DFT results

Formula, Symmetry, Case, Theory, d_NN(W–O) at q = +4 [Å], Displacement of W from the lattice site in charge state +4 [Å], d_NN(W–O) at q = +3 [Å], Displacement of W from the lattice site in charge state +3 [Å], d_NN(W–O) at q = +2 [Å], Displacement of W from the lattice site in charge state +2 [Å]
Aurivillius-phase SBT, #36, tungsten-for-strontium substitution, HSE06 hybrid DFT, 1.72, 0.72, 1.73, 0.67, 2.00, 0.96